gas-phase ion-pair formation e⁻ + Sb(OEt) → Sb⁻ + OEt⁺ (rearranged) + e⁻
functional: PBE0-D3(BJ)//ωB97X-D3(BJ)
remark: not checked against measurements
0 K thermochemical limit for the reaction: 7.72 eV

clean (11-20) surface of GaN, reaction AlCH3(g) → AlCH3* (adsorption of a growth species), simulation cell of area 1.14 nm²
functional: r2SCAN+rVV10
shortest bond from the adsorbed Al to the surface's N: 1.88 Å
shortest bond from the adsorbed Al to the surface's Ga: 2.54 Å
shortest bond from the adsorbed C to the surface's Ga: 2.21 Å

Heusler Ni2HfGa, r2SCAN lattice parameters and atomic positions
functional: LAK + Boltzmann transport with a constant relaxation time
remark: the same calculation in r2SCAN missed its lab check on Hall coefficients for a constant mean free path; the mean Hall coefficient's sign depends on the scattering that is assumed
ordinary RH at 295 K (low-field limit, negative if electron-like): 0.876 ×10⁻¹⁰ m³/C

NH2-functionalized (101) face of α-cristobalite SiO2 (4.9 groups/nm²), band of the antisymmetric C-H stretch of CH3 bonded to C (5 modes per cell) at the reacting site after the step N-H* + Hf(NEtMe)4 → N-Hf(NEtMe)3* + HNEtMe, simulation cell of 1.6 nm²
functional: rev-vdW-DF2
remark: one of several forms of this termination; the product may have lower forms
d_avg of the bonds involved in the stretching mode: 1.103 angstrom